Simulation summary

Calculations on As1 Lu1 O8 Ta1 Y1 in #119 with r2SCAN meta-GGA yield a formation energy of -2.99 eV per atom.

Calculations on Ga2 In5 P3 Sb4 in #160 with PET-MAD-S 1.6 (machine-learned potential) yield a formation energy of -0.19 eV per atom.

Calculations on ordered W<sub>0.5</sub>Mo<sub>0.5</sub>Pt in #47 with vdW-DF2 yield a formation energy of -0.15 eV per atom.

Calculations on Ag1 Sn2 in #58 with DFT (PBEsol) yield a formation energy of 0.06 eV per atom.

Calculations on Ba1 Mg1 O1 Sr2 in #123 with DFT (PBEsol) yield a formation energy of -1.08 eV per atom.

With r2SCAN meta-GGA, we obtain for Al2 Rh1 Ru2 Ti1 in #99 a formation energy of -0.92 eV per atom.

With r2SCAN meta-GGA, we obtain for C4 Hf1 Nb1 Ti2 in #25 a formation energy of -0.98 eV per atom.

With DFT (PBEsol), we obtain for Cd2 Pb4 Sn1 Te7 in #160 a formation energy of -0.33 eV per atom.

Calculations on Co3IrGe4 in Pm with r2SCAN meta-GGA yield a formation energy of -0.12 eV per atom.

With DFT (PBEsol), we obtain for In4 Ni1 in #221 a formation energy of 0.00 eV per atom.

With DFT-LDA, we obtain for Au4 Bi1 Cd2 Sb2 Sn3 in #121 a formation energy of -0.03 eV per atom.

With r2SCAN meta-GGA, we obtain for Al7 Ga1 N4 Sb4 in #160 a formation energy of -0.52 eV per atom.

With HSE06 hybrid DFT, we obtain for Ta2CoIr3 in R-3m a formation energy of -0.22 eV per atom.

Calculations on C1 N1 Ru2 W2 in #44 with r2SCAN meta-GGA yield a formation energy of 0.16 eV per atom.

With DFT (PBEsol), we obtain for Ga2SnTe4 in C2/m a formation energy of -0.18 eV per atom.

Calculations on Ir2MnGa in P4/mmm with mBEEF yield a formation energy of -0.42 eV per atom.